Computed values

Task: estimate the MS-B86bl result for ZrLuYP₃ (Cmcm, no. 63) (remark: doubtful: it includes the strain energy of another functional's geometry).
Answer: excess enthalpy over a mechanical mixture of I4/mmm Y₂ZrP₃ and I4/mmm Lu₂ZrP₃ 3.442 meV/atom